Calculations on AlInGaScN₄ (space group Pm, monoclinic) (1:1 superlattice) with GGA-PBEsol (remark: doubtful: the cells may differ in a second way, such as a distortion that only some of them made, so their differences needn't come from the stated change) yield a theoretical band gap of 1.68 eV. With r2SCAN meta-GGA, we obtain for perovskite-type rubidium niobate (space group Amm2, orthorhombic) a theoretical band gap of 2.77 eV. Calculations on CoAgCu4 (space group C2/m) (2 + 2 superlattice) with GGA-PBEsol yield a theoretical band gap of 0.00 eV. Calculations on BaSrAu2As2 (space group P-3m1) (1 + 1 superlattice) with M06-SX yield a theoretical band gap of 0.00 eV. Calculations on Zn₆CuGaTi₄ (space group P2/m, monoclinic) (1:1 superlattice) with HSE06 hybrid DFT yield a theoretical band gap of 0.00 eV. Calculations on InCuV (space group P4/nmm, tetragonal) with r2SCAN meta-GGA yield a theoretical band gap of 0.00 eV. Calculations on Zr₂LaSi (space group Cmcm, orthorhombic) with GGA-PBEsol yield a theoretical band gap of 0.00 eV. With r2SCAN0, we obtain for CuAgAl2O4 (space group R-3m) (1 + 1 superlattice) a theoretical band gap of 3.40 eV.